LAK on r2SCAN geometries gives a Ga atom (bonded to 4 O; 3.79 Å from the defect) at an O vacancy (charge 0; the missing O was bonded to 1 In and 2 Zn; nearest metals Zn at 1.9 Å, In at 1.9 Å, Zn at 2.3 Å, Ga at 2.8 Å and Ga at 3.0 Å) in amorphous InGaZnO4 (remark: such values missed their lab check; a learned potential made the glass) a ⁷¹Ga NMR quadrupolar coupling parameter C_Q of 10.9 MHz.